## cubic SrNiH$_3$ [Pm$\bar{3}$m]
r²SCAN, for the best-conducting or the mean polarisation results
energy of the lowest plasmon for the best-conducting or the mean polarisation: 1.86 eV

## cubic LiWAs [F$\bar{4}$3m]
r²SCAN+rVV10 results
shear modulus: 28 GPa
Young's modulus: 77 GPa